loss of H⁻ from HCNH on gas-phase electron attachment to leave neutral HNC, parent molecule: iminomethyl radical by B2GP-PLYP-D3(BJ)//ωB97X-D3(BJ) (remark: not checked against measurements) -> thermodynamic threshold energy at 0 K 0.85 eV
H$_{2}$O on OH-terminated 4H-SiC(0001), all top-layer Si dangling bonds capped by OH, coverage 1.02 per nm², intact by RPBE-D3//r2SCAN+rVV10 (remark: not checked against measurements; an idealized termination) -> adsorbate binding energy E$_{b}$ (more negative = stronger binding) -0.33 eV